r2SCAN meta-GGA gives ideal, defect-free fcc Cu (tension normal to (551) at 0 K, lateral lattice fixed, no shear, smallest cell so no slip is possible, tensile stress positive) a normal stress under 0% tensile strain of 0.1 GPa, a normal stress under 3% tensile strain of 6.3 GPa, a normal stress under 6% tensile strain of 11.3 GPa, a normal stress under 9% tensile strain of 15.1 GPa, a normal stress under 12% tensile strain of 17.9 GPa and a normal stress under 15% tensile strain of 19.5 GPa.